Relaxed structures from a DFT study of these cases:
- (cyclopentadienyl)tris(dimethylamido)hafnium adsorbed on hydroxylated hexagonal La2O3(0001), with 10.0 OH per nm²
- the reaction O-H* + HfCp(NMe2)3 → O-Hf(C5H5)(NMe2)2* + HNMe2 (HfCp(NMe2)3 = (cyclopentadienyl)tris(dimethylamido)hafnium) on hydroxylated hexagonal La2O3(0001), with 10.0 OH per nm²
- the reaction O-H* + HfCp(NMe2)3 → O-Hf(NMe2)3* + CpH (HfCp(NMe2)3 = (cyclopentadienyl)tris(dimethylamido)hafnium) on hydroxylated hexagonal La2O3(0001), with 10.0 OH per nm²
- the reaction HfCp(NMe2)3 → Hf(C5H5)(NMe2)2* + NMe2* (HfCp(NMe2)3 = (cyclopentadienyl)tris(dimethylamido)hafnium) on hydroxylated hexagonal La2O3(0001), with 10.0 OH per nm²

They can include metastable forms and reference structures, such as a clean host or a free molecule. Learned potentials proposed many of the starting structures, and made any amorphous part.

A slab (H12La36O60), relaxed in r2SCAN+rVV10 with the first 45 atoms held:
108
Lattice="11.7859 0 0 -5.893 10.2069 0 0 0 35" pbc="T T F"
O 1.963 1.134 6
O 5.892 1.134 6
O 9.82 1.134 6
O -0.001 4.536 6
O 3.927 4.536 6
O 7.856 4.536 6
O -1.966 7.938 6
O 1.963 7.938 6
O 5.892 7.938 6
La -0.001 2.267 6.603
La 3.928 2.267 6.603
La 7.856 2.267 6.603
La -1.965 5.67 6.603
La 1.963 5.67 6.603
La 5.892 5.67 6.603
La -3.93 9.072 6.603
La -0.001 9.072 6.603
La 3.928 9.072 6.603
O 3.926 0 8.106
O 7.855 0 8.106
O 11.784 0 8.106
O 1.962 3.402 8.106
O 5.891 3.402 8.106
O 9.82 3.402 8.106
O -0.002 6.805 8.106
O 3.926 6.805 8.106
O 7.855 6.805 8.106
La 1.96 1.131 9.585
La 5.888 1.131 9.585
La 9.817 1.131 9.585
La -0.005 4.533 9.585
La 3.924 4.533 9.585
La 7.853 4.533 9.585
La -1.969 7.936 9.585
La 1.96 7.936 9.585
La 5.888 7.936 9.585
O -0.004 2.265 10.241
O 3.924 2.265 10.241
O 7.853 2.265 10.241
O -1.968 5.668 10.241
O 1.96 5.668 10.241
O 5.889 5.668 10.241
O -3.933 9.07 10.241
O -0.004 9.07 10.241
O 3.924 9.07 10.241
O 5.88 1.049 12.01
O 1.891 1.156 12.04
O 9.891 1.181 12.046
O 5.884 7.936 11.963
O 3.972 4.569 12.11
O 7.779 4.573 12.08
O -1.913 7.879 12.122
O 1.943 7.906 12.13
O -0.002 4.561 12.257
La 3.906 2.211 12.677
La 7.851 2.221 12.685
La 2.041 5.645 12.75
La 5.888 5.784 12.736
La -3.96 9.072 12.747
La 0.001 9.074 12.661
La 3.988 9.113 12.747
La 0.001 2.25 12.798
La -2.067 5.632 12.752
O 5.844 2.774 14.211
O 2.477 3.17 14.326
O 9.173 3.265 14.345
O -4.042 7.134 14.305
O 4.044 7.296 14.324
O 6.041 9.859 14.251
O 3.637 0.132 14.411
O 8.144 0.253 14.394
H 5.878 3.649 14.676
O 0.051 8.665 14.993
O 1.741 5.795 15.138
O -1.663 5.854 15.124
O 5.843 5.189 15.232
O -0.105 2.353 15.334
La 1.92 1.277 15.699
La 5.898 7.828 15.747
La 5.896 0.775 15.765
La 8.06 4.73 15.815
La 9.618 1.422 15.861
La 3.685 4.564 15.857
La -1.99 8.013 15.921
La 2.11 7.987 15.895
La -0.001 4.622 16.158
O 4.15 2.237 16.715
O 7.394 2.51 16.731
O 4.342 9.447 16.791
O -4.076 9.393 16.896
O 3.9 6.589 17.232
O 7.929 6.664 17.325
O 0.078 6.874 17.28
O 1.846 3.541 17.397
O -1.909 3.627 17.386
O 1.685 9.914 17.395
H 3.828 9.394 17.607
O -1.118 9.653 17.561
H 4.001 2.244 17.665
H 7.502 2.241 17.65
H -4.074 8.889 17.714
H 0.951 9.763 18.008
H -1.869 10.08 17.982
H -0.03 7.341 18.113
H 3.879 6.697 18.186
H 9.637 3.611 18.315
H 7.981 6.551 18.278
H 1.919 3.498 18.354
